DFT results

We ran HISS on a (10-11)-oriented surface of ytterbium silicide (Yb5Si3) in P63/mcm, No. 193 (11.9 Å slab) and found that its DOS within ~0.2 eV of E_F is 0.377 states/eV per atom.

We ran HSE06 on intermetallic MnFe2Co(110) in Pmm2, No. 25 (5.7 Å slab) (remark: doubtful: it includes the strain energy of another functional's geometry) and found that its surface energy is 1.94 J m⁻².